Simulation summary

AM05 predicts that the (11-20) facet of MgHgI2 in R-3m (10.2 Å film) has an E_vac − E_VBM of 5.03 eV. N12 predicts that the (001) facet of InCdBr3 in Pnma (15.1 Å film) has an E_vac − E_VBM of 5.36 eV.